DFT results

At the DFT (r2SCAN) level, MoSi2-type AlCr2 (+2% [100] uniaxial strain) shows a mean density of states in a window of roughly ±0.2 eV centred on EF of 0.794 states/eV per atom, a mean carrier speed at the Fermi energy of 2.940 10⁵ m/s, a strain energy per atom of 4.529 meV per atom and a uniaxial stress (tension positive) of 5.717 GPa.
According to DFT (LDA), GaMn2Ti (Fm-3m) (ε_biax = +2.4% in the (001) plane, all other strains zero) (remark: doubtful) has a mean density of states in a window of roughly ±0.2 eV centred on EF of 0.781 states/eV per atom, a mean carrier speed at the Fermi energy of 1.675 10⁵ m/s, a spin polarisation near the Fermi level of -57.54 % and a largest single-site spin moment (m_max) of 1.916 μB.
According to hybrid DFT (HSE06), AlCdF6 (R-3m) (in the unit cell of CdTlF6) has a mean density of states in a window of roughly ±0.2 eV centred on EF of 1.424 states/eV per atom.
At the BLYP level, CuLa3Ge3 (Imm2) (ε_biax = -3% in the (001) plane, all other strains zero) shows a mean density of states in a window of roughly ±0.2 eV centred on EF of 0.758 states/eV per atom.
According to PBEsol+D3(BJ)+SOC, InTeS (Cmcm) (at a pressure of 4.5 GPa) (remark: doubtful: the result may owe much to the strain of another method's geometry) has a mean density of states in a window of roughly ±0.2 eV centred on EF of 0.232 states/eV per atom.
At the DFT (r2SCAN) level, Ga2Zr3Sc (P-4m2) shows a mean density of states in a window of roughly ±0.2 eV centred on EF of 0.723 states/eV per atom, a Drude plasma energy ħω_p averaged over directions of 3.190 eV, an in-plane Drude plasma frequency of 3.453 eV, a ħω_p,c of 2.587 eV, an orientationally averaged ρλ figure of merit of 18.20 10⁻¹⁶ Ω m² and a basal-plane ρλ of 15.38 10⁻¹⁶ Ω m².
According to WC, CaAuZn2Sn (I4mm) has a mean density of states in a window of roughly ±0.2 eV centred on EF of 0.421 states/eV per atom.
According to DFT (r2SCAN), IrMo (P-6m2) has a mean density of states in a window of roughly ±0.2 eV centred on EF of 0.741 states/eV per atom, a mean carrier speed at the Fermi energy of 6.063 10⁵ m/s, a Drude plasma energy ħω_p averaged over directions of 7.432 eV, an in-plane Drude plasma frequency of 7.558 eV, a ħω_p,c of 7.176 eV and an orientationally averaged ρλ figure of merit of 5.988 10⁻¹⁶ Ω m².
According to DFT (PBEsol), Cr3N2 (R-3m) has a mean density of states in a window of roughly ±0.2 eV centred on EF of 0.735 states/eV per atom, a G_Hill of 196.0 GPa, a modulus of elasticity (Hill average) of 492.7 GPa, an elastic constant C11 of 605.1 GPa, an elastic constant C12 of 190.8 GPa and an elastic constant C13 of 174.3 GPa.
According to DFT (r2SCAN), hexagonal NiCoP has a mean density of states in a window of roughly ±0.2 eV centred on EF of 0.561 states/eV per atom.
At the N12 level, Zn5Co (R32) shows a mean density of states in a window of roughly ±0.2 eV centred on EF of 0.430 states/eV per atom.
At the optB86b-vdW level, AuCaSb (P63mc) (-2.4% [1-100] uniaxial strain) shows a mean density of states in a window of roughly ±0.2 eV centred on EF of 0.117 states/eV per atom.
According to hybrid DFT (HSE06), dimolybdenum nitride (Mo2N) (P-31m) has a mean density of states in a window of roughly ±0.2 eV centred on EF of 0.462 states/eV per atom.
According to optB88-vdW, IrTa3Zr2 (R-3m) has a mean density of states in a window of roughly ±0.2 eV centred on EF of 0.502 states/eV per atom.
At the BEEF-vdW level, Sc2SbBi (P63/mmc) (+0.5% (0001) biaxial strain) shows a mean density of states in a window of roughly ±0.2 eV centred on EF of 0.232 states/eV per atom, a strain energy per atom of 0.365 meV per atom and an average in-plane normal stress (+ tensile, − compressive) of 0.435 GPa.
At the DFT (r2SCAN) level, IrTaV2 (P42/mmc) shows a mean density of states in a window of roughly ±0.2 eV centred on EF of 0.622 states/eV per atom.
According to hybrid DFT (HSE06), InTi2N (R3m) (in the unit cell of Hf2InN) has a mean density of states in a window of roughly ±0.2 eV centred on EF of 0.477 states/eV per atom and a mean carrier speed at the Fermi energy of 3.507 10⁵ m/s.
According to HISS+SOC, Pd2Pt (P-3m1) has a mean density of states in a window of roughly ±0.2 eV centred on EF of 0.932 states/eV per atom and a mean carrier speed at the Fermi energy of 4.358 10⁵ m/s.
At the HISS level, MnCo4Ga3 (R-3m) (-3.6% biaxial strain in the (0001) plane, other dimensions held) shows a mean density of states in a window of roughly ±0.2 eV centred on EF of 0.354 states/eV per atom, a spin polarisation near the Fermi level of -48.44 % and a largest single-site spin moment (m_max) of 4.052 μB.
At the HSE12s+SOC level, W2VC2 (Immm) shows a mean density of states in a window of roughly ±0.2 eV centred on EF of 0.316 states/eV per atom.
According to hybrid DFT (HSE06), CuV5 (Cmmm) has a mean density of states in a window of roughly ±0.2 eV centred on EF of 0.675 states/eV per atom, a G_Hill of 44.03 GPa, a modulus of elasticity (Hill average) of 122.7 GPa, a Voigt-Reuss-Hill Poisson ratio ν_VRH of 0.394, a polycrystalline P-wave velocity of 6.066 km s⁻¹ and a transverse acoustic velocity vT in polycrystalline form of 2.539 km s⁻¹.
According to SOGGA, Ga2Au5Ag (I4/mmm) (remark: doubtful) has a mean density of states in a window of roughly ±0.2 eV centred on EF of 0.261 states/eV per atom.
At the HSE12s level, SnRuLa (P4/nmm) shows a mean density of states in a window of roughly ±0.2 eV centred on EF of 0.837 states/eV per atom.
According to DFT (LDA), RuIr (P-6m2) has a mean density of states in a window of roughly ±0.2 eV centred on EF of 0.853 states/eV per atom and a mean carrier speed at the Fermi energy of 5.677 10⁵ m/s.